* BaAg2Bi2 (space group P21/m): HSE06 calculated bandgap energy 0.0 eV
* Ga2AlP2Sb(0 1 0) surface (space group Cm), 6.0 Å thin film: N12-SX calculated bandgap energy 0.8 eV
* Mg3Sc2Co2 (space group P2/m): r2SCAN calculated bandgap energy 0.0 eV
* TaSe2H (space group R3m), 2D form, 2L: HSE06+D3 calculated bandgap energy 2.7 eV
* SrSnH6 (space group R-3): r2SCAN calculated bandgap energy 1.5 eV
* YIrSn (space group Pnma): HSE06 calculated bandgap energy 0.0 eV
* RbHg2ScTe4 (space group I222): r2SCAN calculated bandgap energy 1.5 eV
* B1 magnesium telluride: M06-SX calculated bandgap energy 1.3 eV [experiment: MgTe (phase not stated): band gap 3.49 eV]
* La2GaSi5 (space group Amm2): HSE12s calculated bandgap energy 0.0 eV
* Al2SiSe (space group I-42d): LDA calculated bandgap energy 1.0 eV
* SiSn(0 0 1) surface (space group P4322), 4.5 Å film with H-terminated surfaces: MS-B86bl calculated bandgap energy 2.6 eV
* Zr2FeSi2(1 0 0) surface (space group P4/mbm), 9.2 Å thin film: PBEsol calculated bandgap energy 0.0 eV
* CdSn3Se4(1 1 0) surface (space group P4/mmm), 11.8 Å thin film: PBEsol calculated bandgap energy 0.0 eV
* ZnTeMoO6 (space group P21212): sX-LDA calculated bandgap energy 4.0 eV
* RbInP (space group C2/m), (010) surface, 10.4 Å film: HSE06 calculated bandgap energy 0.8 eV
* BiSb2GaSe6 (space group Cm), 2D form, 2L: BEEF-vdW calculated bandgap energy 0.6 eV